Calculated properties

tantalum niobium telluride Ta3Nb2Te4 (Cm) by HSE12s (remark: doubtful: the cell and its end members may not have kept one structure) → enthalpy of mixing ΔH_mix from the I4/m end members Nb5Te4 and Ta5Te4 14.53 meV per atom
tantalum niobium telluride Ta4NbTe4 (I4/m) by MACE-MPA-0 (machine-learned potential) (remark: doubtful: the cell and its end members may not have kept one structure) → enthalpy of mixing ΔH_mix from the I4/m end members Nb5Te4 and Ta5Te4 23.33 meV per atom